Computed values

| compound | symmetry | method | remark | alloy formation enthalpy from the I4/mmm parent compounds Nb₅O₂ and Nb₅Se₂ [meV atom⁻¹] |
|---|---|---|---|---|
| Nb5 O1 Se1 | Cmmm, orthorhombic | r2SCAN+rVV10 | doubtful: it includes the strain energy of another functional's geometry | 77.00 |